First-principles data

At the DFT-r2SCAN level, SnZrSrBaO6 in I-4, no. 82 shows an energy of mixing from Sr2ZrSnO6 and Ba2ZrSnO6 in the I4/m structure of 10.16 meV/atom.